First-principles data

HSE06 run on monoclinic hafnia [P2_1/c], tungsten incorporated on the hafnium sublattice next to a missing hafnium atom (remark: W_Hf–v_Hf can rearrange into a lower defect; v_Hf(-4) may not be converged) finished: binding energy E_b (> 0 is attractive) for E_F at midgap = 2.46 eV